DFT results

r²SCAN predicts that CsTi$_2$Ir$_8$Sb$_2$ [P4/mmm] has an elongation of the equilibrium shape of 1, a flatness of the equilibrium shape of 6.44, a share of the equilibrium shape on its main form of face of 75 %, a mean surface energy of the equilibrium shape of 0.59 J/m², a formation energy of a 5 nm particle of -0.414 eV per atom and a sphericity of the equilibrium shape of 0.56.